First-principles data

At the r2SCAN+rVV10 level, a surface Rh atom (bonded to 9 Rh, and to C of the adsorbate; level with the adsorbate-free surface's top heavy atom; one of 3 alike) beside reacted AlMe2(OiPr) (split into C4H10AlO (on Rh) and CH3 (on Rh)) on bare Rh(111) (coverage 1.01 per nm²) (remark: other products may be lower) shows a shortest Rh–Rh bond length of 2.63 angstrom, a maximum Rh–Rh bond length of 2.71 angstrom and a rhodium–carbon bond distance to the adsorbate of 2.24 angstrom.

According to r2SCAN+rVV10, isolated Re atom on free-standing monolayer 1H-MoS2 containing a tilt grain boundary of misorientation angle 21.8° made of 5- and 7-membered rings with Mo-Mo homoelemental bonds (remark: this method missed its lab check; a second code binds it more weakly) has a maximum binding energy over all sites, relative to the free atom (positive = bound) of 6.16 eV.